compound & symmetry & system & functional & remark & net μ_spin per cell [μ_B] & max. atomic spin moment m_s [μ_B] \\
\hline
Al1 As6 Ga4 In1 & P3m1, trigonal & neutral As vacancy (site 1 of 6), 36-site supercell & LDA & doubtful & 0.245 & 0.046 \\
F9 Lu2 Y1 & P-3m1, trigonal & neutral interstitial H, 36-site supercell & GGA-PBEsol & doubtful & 1.005 & 0.254 \\
MgTiO3 & - & neutral Ti-on-Mg antisite in a sheet, 30-atom cell & GGA-PBEsol & - & 2 & 0.517 \\
In2 N8 Sc5 Y1 & R3m, rhombohedral & neutral In vacancy (site 2 of 2), 48-site supercell & r²SCAN & doubtful: the moment doesn't fit the electron count, so bands are partly filled on this k-mesh & 1.625 & 0.235 \\